Simulation summary

Ta4MoWO12 (C2/m, no. 12) | DFT-r2SCAN | mean Mo–neighbor distance (6 nearest neighbors) 2.141 Å | mean W–neighbor distance (6 nearest neighbors) 2.059 Å